Computed values

tetragonal intermetallic HfRuRhIn (P4/nmm) / LAK (remark: doubtful: it includes the strain energy of another functional's geometry) / energy relative to the F-43m order -10.58 meV/atom
BaSrHgGe (P-43m) / MS-B86bl (remark: doubtful: it includes the strain energy of another functional's geometry) / energy relative to the F-43m order 60.22 meV/atom
ZrPdCuIn (P42/mmc) / PET-OMAD-S (machine-learned potential) / energy relative to the F-43m order 13.50 meV/atom
tetragonal TaIrGe (tantalum iridium germanide) (P-42m) / HISS (remark: doubtful: it includes the strain energy of another functional's geometry) / energy relative to the F-43m order 274.6 meV/atom
tetragonal Hf1 Na1 Nb1 O6 Sr1 (P4/nmm) / HSE06 / energy relative to the F-43m order 23.50 meV/atom
KRbNaHoF6 (P42/mmc) / B3LYP (remark: doubtful: it includes the strain energy of another functional's geometry) / energy relative to the F-43m order 56.31 meV/atom
LiZrPdAl (P42/mmc) / PET-OMat-S (machine-learned potential) / energy relative to the F-43m order 137.9 meV/atom
orthorhombic O4 Si1 Sn1 (Pmma) / HSE12s (remark: doubtful: it includes the strain energy of another functional's geometry) / energy relative to the F-43m order 35.75 meV/atom
tetragonal Sc6AlGaO (scandium aluminum gallium oxide) (P4_2/mmc) / HSE03+SOC (remark: doubtful: it includes the strain energy of another functional's geometry) / energy relative to the F-43m order 0.181 meV/atom
tetragonal intermetallic MgScRhPt (P4_2/mmc) / HSE06 (remark: doubtful: it includes the strain energy of another functional's geometry) / energy relative to the F-43m order -13.27 meV/atom
HfCoPdIn (P42/mmc) / LDA (remark: doubtful: it includes the strain energy of another functional's geometry) / energy relative to the F-43m order -11.54 meV/atom
tetragonal intermetallic LiMgPdSn (P4_222) / WC (remark: doubtful: it includes the strain energy of another functional's geometry) / energy relative to the F-43m order 73.82 meV/atom